First-principles data

## tetragonal Ti5WMn4 [P4/mmm, tetragonal], pressurized to 8 GPa
GGA-PBEsol results
DOS near E_F (about ±0.2 eV): 1.086 states/eV per atom

## monoclinic Mn2Pd3Ni [C2/m, monoclinic], under uniaxial strain of -0.8% in the [010] direction
optPBE-vdW results
mean atomic volume: 14 Å³/atom

## rhombohedral Cd3ZnS2Te2 [R3m, rhombohedral]
GGA-PBEsol results
G_Hill: 17.18 GPa
aggregate Young's modulus Y (VRH): 46.38 GPa
elastic stiffness coefficient c11: 79.38 GPa
elastic stiffness coefficient c12: 38.71 GPa
elastic stiffness coefficient c13: 34.77 GPa
elastic stiffness coefficient c33: 88.52 GPa

## orthorhombic LuGa2Al4P7 [Imm2, orthorhombic], pressurized to 2 GPa
r²SCAN results
hole effective mass (harmonic mean over directions): 0.521 m0

## BiCrBr6 [C2]
LDA (VWN) results
hole effective mass (harmonic mean over directions): 2.517 m0
maximum local spin moment: 2.800 μ_B

## monoclinic MgZnSn2P4O16 [C2/m, monoclinic]
GGA-PBEsol results
calculated direct band gap: 2.953 eV

## tetragonal YCoIn5 [P4/mmm, tetragonal], under uniaxial strain of +2.4% in the [001] direction
BLYP results
calculated band gap E_g: 0.0 eV

## trigonal Ta6C [P-31m, trigonal]
HSEsol results
remark: doubtful: the cell is unstable against strain in DFT
elastic stiffness coefficient c11: -5026 GPa
elastic stiffness coefficient c12: 5554 GPa
elastic stiffness coefficient c13: 159.1 GPa
elastic stiffness coefficient c33: 386.6 GPa
elastic stiffness coefficient c44: -731.9 GPa

## trigonal TaNb6WC4 [P3m1, trigonal], pressurized to 2 GPa
HSE results
calculated band gap E_g: 0.0 eV

## hexagonal NbMnGaC [P-6m2, hexagonal]
MACE-MPA-0 (machine-learned potential) results
G_Hill: 91.04 GPa
aggregate Young's modulus Y (VRH): 233.7 GPa
elastic stiffness coefficient c11: 305.7 GPa
elastic stiffness coefficient c12: 123.4 GPa
elastic stiffness coefficient c13: 127.7 GPa
elastic stiffness coefficient c33: 253.5 GPa

## monoclinic TaNb10 [C2/m, monoclinic]
GGA-PBEsol results
calculated band gap E_g: 0.0 eV

## trigonal Cd2Al2Te5 [P-3m1, trigonal]
r²SCAN results
calculated band gap E_g: 0.3 eV

## orthorhombic Ta12RhAuSb2 [Pmm2, orthorhombic], +1.6% equibiaxial strain in (001)
GGA-PBEsol results
mean atomic volume: 18 Å³/atom

## monoclinic Na2Li2HfS2O2 [C2/m, monoclinic]
GGA-PBEsol results
mean atomic volume: 15 Å³/atom

## monoclinic HfGeN2O [Cc, monoclinic], (001) plane strained biaxially by -1.5%, remaining dimensions unchanged
G0W0+BSE results
589 nm refractive index with excitonic contributions included: 2.166

## CdHgZn2Te4 [Pm]
HSE results
calculated band gap E_g: 1.2 eV